{"compound": "Ta2Se3(10-1)/rhombohedral InSe(0001)", "method": "r2SCAN+rVV10 with HSE06 band edges", "remark": "this method failed a lab check: a barrier's change between two metals on one substrate", "electron barrier [eV]": 0.00, "hole barrier [eV]": 1.12}
{"compound": "In(101) on a wurtzite-type ZnO(11−20) substrate", "method": "r2SCAN+rVV10 with HSE06 band edges", "electron barrier [eV]": -0.04, "observed": "In on ZnO: Schottky barrier for electrons = 0.3 eV (300 K, n-type, highest reported value)"}
{"compound": "Lu3Si5–Si(111) interface, with B segregated at the interface", "method": "r2SCAN with HSE06 band edges", "remark": "this method failed its lab check", "electron barrier [eV]": 0.12, "hole barrier [eV]": 1.00}
{"compound": "Pt2B(0001)/tetragonal HfO2(001)", "method": "r2SCAN+rVV10 with HSE06 band edges", "remark": "this method failed a lab check: a barrier's change between two metals on one substrate", "electron barrier [eV]": 2.08, "hole barrier [eV]": 4.23}
{"compound": "P63/mmc Cd(10-10) on P63mc ZnO(10-10)", "method": "r2SCAN+rVV10 with HSE06 band edges", "remark": "this method failed a lab check: a barrier's change between two metals on one substrate", "electron barrier [eV]": 0.14, "hole barrier [eV]": 2.38}
{"compound": "Ta(110) on a wurtzite-type GaN(10−10) substrate", "method": "r2SCAN+rVV10 with HSE06 band edges", "electron barrier [eV]": 1.11}
{"compound": "Au(110)/Ba2In2O5(100)", "method": "r2SCAN+rVV10 with HSE06 band edges", "remark": "this method failed a lab check: a barrier's change between two metals on one substrate", "electron barrier [eV]": 1.29, "hole barrier [eV]": 0.89}
{"compound": "TbHg(111)/cubic C(111)", "method": "r2SCAN+rVV10 with HSE06 band edges", "remark": "this method failed a lab check: a barrier's change between two metals on one substrate; 4f levels left out", "electron barrier [eV]": 4.12, "hole barrier [eV]": 1.19}
{"compound": "VH2–diamond(111) interface", "method": "r2SCAN with HSE06 band edges", "remark": "this method failed its lab check", "electron barrier [eV]": 4.82, "hole barrier [eV]": 0.48}
{"compound": "RuAl(110) on LaOBr(001) (matlockite structure)", "method": "r2SCAN+rVV10 with HSE06 band edges", "electron barrier [eV]": 1.45}
{"compound": "Sc(0001) contact to single-layer SnS", "method": "r2SCAN+rVV10 with HSE06 band edges", "remark": "the sheet didn't stay whole; this method failed a lab check: a barrier's change between two contacts, against spectra", "electron barrier [eV]": 0.942, "hole barrier [eV]": 1.196}
{"compound": "W(110) contact to single-layer WSe2", "method": "r2SCAN+rVV10 with HSE06 band edges", "remark": "this method failed a lab check: a barrier's change between two contacts, against spectra", "electron barrier [eV]": 0.742, "hole barrier [eV]": 1.008}